Calculated properties

[DFT (r2SCAN)] zinc-blende InP (F-43m), As on In's site, charge 0, atom: In with 4 P at 2.55 to 2.57 Å, 4.2 Å from the defect: ground-state q_Bader(In) = 0.82 e, change in In Bader charge relative to the perfect crystal = 0.00 e
[r²SCAN+rVV10] one In atom on free-standing monolayer 1T-PtS2 with two S vacancies, one in each face and as close as they can be, where it lands: atoms-in-molecules (AIM) charge on In = 0.60 e, atomic moment of indium by Hirshfeld analysis = 0.01 μB, net spin magnetization = 1 μB, shortest In-Pt distance = 2.98 Å
[r²SCAN+rVV10] In adatom on free-standing 1H-MoS2 monolayer with a MoS_3 vacancy cut from the upper face, one Mo removed with three of its S neighbours, where it lands from above: atoms-in-molecules (AIM) charge on In = 0.57 e, atomic moment of indium by Hirshfeld analysis = 0.05 μB, net spin magnetization = 1 μB, shortest In-Mo distance = 3.24 Å
[DFT (r2SCAN)] bixbyite In2O3 (Ia-3), F_i, charge -1: average net Bader charge of 2 indium atoms at a distance of 4.2 Å from the defect centre = 1.94 e
[DFT (r2SCAN)] single interstitial In atom in a-SiOCN:H with 11% H, charge +1, mean over cells (remark: the glass is a bond-switching model): Bader charge of In at the start of migration = 0.91 e, total spin moment at the initial state (IS) of the hop = 0 μB, minimum In–neighbour separation at the beginning of the migration path = 2.46 Å, distortion energy of the amorphous matrix in the initial state of migration = 1.09 eV
[r²SCAN on r²SCAN+rVV10 geometries] InGaZnO4 (amorphous, 6.9 surface OH per nm²), surface In atom (bonded to 5 O, and to O of the adsorbate; 1.2 Å below the adsorbate-free surface's top heavy atom) beside the adsorbed product of the step O-ZrCl3* + H2O → O-ZrCl2(OH)* + HCl (earlier: ZrCl4 binds at O-H and loses Cl as HCl), coverage 0.86 per nm² (remark: one small patch, and a learned potential made the glass; the surface is metastable, as it has a lower form; the product may have lower forms): Bader atomic charge q(In) in the electronic ground state = 1.98 e, final-state partial charge on In from Bader analysis, including the charge of the core hole = 2.44 e
[r²SCAN (VASP)] Si (Fd-3m), In_Si at the (111) intrinsic stacking fault, charge 0, with its carrier, as in a heavily doped crystal: indium Bader net charge at the nearest site to the fault plane = 0.2 e, distance from In on the site closest to the fault plane to its nearest Si neighbor = 2.518 Å, off-center displacement of In at the site closest to the fault plane = 0.03 Å, Bader charge on In in the bulk-like region far from the fault = 0.2 e, minimum In–Si distance far from the fault plane = 2.511 Å, off-center displacement of In far from the fault = 0.01 Å
[r²SCAN+rVV10] In single atom on defective free-standing graphene with one C vacancy, where it lands: atoms-in-molecules (AIM) charge on In = 0.60 e, atomic moment of indium by Hirshfeld analysis = 0.01 μB, net spin magnetization = 1 μB, shortest In-C distance = 2.38 Å